DFT results

- alpha-quartz silicon dioxide, Al(Si)-Fᵢ, most stable geometry for each charge state: HSE06 (remark: the supercell may bias an open shell's anisotropy; not checked against measurements) slope of the formation energy with tensile biaxial strain in the (001) plane (charge -1, Fermi level at the valence band top) -165 meV/%, slope of the formation energy with tensile strain under uniaxial stress along [100] (charge -1, Fermi level at the valence band top, minimum over orientations) -88 meV/%, slope of the formation energy with tensile strain under uniaxial stress along [100] (charge -1, Fermi level at the valence band top, maximum over orientations) -73 meV/%